boron subphosphide (B6P) (R-3m, No. 166), p-type conduction | HSE06 with spin–orbit coupling | Seebeck coefficient at 900 K and a carrier concentration of 1e+18 cm⁻³: 693 uV/K | Seebeck coefficient at 900 K and a carrier concentration of 1e+19 cm⁻³: 497 uV/K | Seebeck coefficient at 900 K and a carrier concentration of 1e+20 cm⁻³: 315 uV/K | Seebeck coefficient at 900 K and a carrier concentration of 1e+21 cm⁻³: 172 uV/K
Mg2Al3TiS8 (R-3m) | r2SCAN | F_vib including zero-point energy at 50 K: 48 meV atom⁻¹ | F_vib including zero-point energy at 100 K: 46 meV atom⁻¹ | F_vib including zero-point energy at 200 K: 35 meV atom⁻¹ | F_vib including zero-point energy at 298 K: 15 meV atom⁻¹ | F_vib including zero-point energy at 600 K: -86 meV atom⁻¹ | F_vib including zero-point energy at 1000 K: -278 meV atom⁻¹
monoclinic WCaSr2O6 | r2SCAN | root-mean-square displacement of Sr along one axis at 298 K: 0.090 Å | root-mean-square displacement of Ca along one axis at 298 K: 0.072 Å | root-mean-square displacement of W along one axis at 298 K: 0.059 Å | root-mean-square displacement of O along one axis at 298 K: 0.094 Å
wolframite-type gallium orthotantalate, p-type conduction | HSE06 with spin–orbit coupling | Seebeck coefficient at 900 K and a carrier concentration of 1e+18 cm⁻³: 878 uV/K | Seebeck coefficient at 900 K and a carrier concentration of 1e+19 cm⁻³: 680 uV/K | Seebeck coefficient at 900 K and a carrier concentration of 1e+20 cm⁻³: 482 uV/K | Seebeck coefficient at 900 K and a carrier concentration of 1e+21 cm⁻³: 285 uV/K